Crystal; Space group; Method; Formation energy from the elements [eV/atom]
AgCuCdSiSe₄; I4̄, no. 82; SevenNet-0 (machine-learned potential); -0.38
Ta2MoWC3; R3m; r2SCAN; -0.27